| crystal | space group | theory | volume [Å³ per atom] |
|---|---|---|---|
| orthorhombic TiTa2Ge6 | C222 | r2SCAN meta-GGA | 15.9 |